First-principles data

Within LAK with a full core hole on r2SCAN geometries, an O atom (of a hydroxyl; neighbours In at 2.22 Å (which has 5 O), In at 2.25 Å (6 O), In at 2.30 Å (5 O); H at 0.969 Å; 0.97 Å from the defect) at interstitial H (charge +1; as a hydroxyl; nearest metals In at 2.6 Å, In at 2.7 Å, In at 2.7 Å, Zn at 2.7 Å and Zn at 3.6 Å) in amorphous InGaZnO4 of low density (5.24 g/cm³) (1 eV broadening, energy scale calibrated to ZnO's measured peak) (remark: not checked against measurements; a learned potential made the glass) is found to have an O K-edge XAS peak cross-section (1st of 3 peaks) of 1.57 Mb, an O K-edge absorption cross section at the 2nd of 3 peaks of 0.70 Mb and an O K-edge NEXAFS cross section at the 3rd of 3 maxima of 0.75 Mb.